Calculated properties

manganese nickel selenide Mn₃NiSe₆ (R-3) | DFT (r2SCAN) (remark: doubtful: it includes the strain energy of another functional's geometry) | energy of mixing from Ni2Se3 and Mn2Se3 in the R-3 structure: -46.07 meV/atom